Calculated properties

compound	space group	case	functional	result
ordered CsCdBr0.5Cl2.5	Cm, monoclinic	-	r²SCAN	min. optical phonon freq. at Γ (imag. as negative) 37.01 1/cm; direction-averaged optical dielectric constant 3.112; directionally averaged long-wavelength refractive index 1.764
ordered CdS0.4Se0.6	Imm2, orthorhombic	-	GGA-PBEsol	min. optical phonon freq. at Γ (imag. as negative) 34.20 1/cm
ZnHg7SSe7	P3m1	-	PET-MAD-S 1.6+D3(BJ) (machine-learned potential)	min. optical phonon freq. at Γ (imag. as negative) 13.45 1/cm
Al2GaP2Sb	I-4m2, tetragonal	-	PET-MAD-S 1.6+D3(BJ) (machine-learned potential)	min. optical phonon freq. at Γ (imag. as negative) 78.54 1/cm
Cd4BeSeTe4	R3m, rhombohedral	-	r²SCAN	min. optical phonon freq. at Γ (imag. as negative) 22.18 1/cm
Sc3FeRh2	P4/mmm	-	GGA-PBEsol	min. optical phonon freq. at Γ (imag. as negative) 86.15 1/cm
Sn2Ge5C	Cmm2	-0.8% biaxial strain in the (100) plane	PET-OMat-S (machine-learned potential)	min. optical phonon freq. at Γ (imag. as negative) 52.19 1/cm
TaCoGe (tantalum cobalt germanide)	P4/nmm, tetragonal	+1.5% strain applied along the [001] axis	HSE	min. optical phonon freq. at Γ (imag. as negative) 90.24 1/cm
ordered AlAs0.25P0.75	Pmm2, orthorhombic	-	DFT-LDA	min. optical phonon freq. at Γ (imag. as negative) 99.66 1/cm
intermetallic In3TiRh4	P4/mmm, tetragonal	-	GGA-PBEsol	min. optical phonon freq. at Γ (imag. as negative) 104.1 1/cm
intermetallic Co2Ni3Ag	P4/mmm, tetragonal	(001) biaxial strain, ε = +1.5%	GGA-PBEsol	min. optical phonon freq. at Γ (imag. as negative) 92.54 1/cm
ordered Sr0.25Ca0.75Te0.5S0.5	Cmmm, orthorhombic	(001) in-plane biaxial strain of +1.5%, no out-of-plane cell relaxation	r²SCAN	min. optical phonon freq. at Γ (imag. as negative) -61.00 1/cm; direction-averaged optical dielectric constant 5.099; directionally averaged long-wavelength refractive index 2.258